Simulation summary

r2SCAN+rVV10 with HSE06 band edges predicts that TaN(100)/single-layer ZrNCl (remark: this method failed a lab check: a barrier's change between two contacts, against spectra) has an electron barrier of -0.181 eV and a hole barrier of 3.06 eV.